Calculated properties

Crystal; Space group; System; Theory; Remark; Ionization potential (IP) [eV]
Bi2Sb2S3Se3; -; sheet; r²SCAN; doubtful; 5.69
Ca2AgAuAs2; P-6m2; (11-20) surface, 8.8 Å film; r²SCAN; -; 4.24
Y2NiF8 (110) surface; #12; 16.5 Å film; DFT-LDA; -; 5.80
Ag2S (001) surface; #19; 7.1 Å film; GGA-PBEsol; -; 5.32
HfTeH2 (11-20) surface; #160; 7.1 Å film; r²SCAN; -; 5.11
SiGe; Cm; (010) surface, 3.9 Å film, hydrogen-capped; HSE06@PBE; -; 5.39
Ca3Ga2O6 (101) surface; #139; 11.1 Å film; DFT-LDA; -; 5.37
Rb2MnHgCl6 (100) surface; #225; 10.8 Å film; DFT-LDA; not the ground state; 5.37